{"compound": "oxygen vacancy near the a-La2O3/a-SiO2 interface", "system": "2.2 Å from interface 2 in a-La2O3, coordinated by 4 La", "method": "HSE06", "remark": "one site in one model; the glass itself may hold the carrier; a nearby site is lower; a lower state of another sort isn't counted; this method missed its lab check; includes rebonding", "ε_vert(+1→0) − E_VBM(a-La2O3) [eV]": 4.76, "lattice relaxation energy following the vertical +1 → 0 transition [eV]": 0.83, "ε_vert(0→+1) − E_VBM(a-La2O3) [eV]": 3.06, "lattice relaxation energy following the vertical 0 → +1 transition [eV]": 0.88, "configuration coordinate displacement ΔQ for the +1/0 transition [amu^½ Å]": 11.0}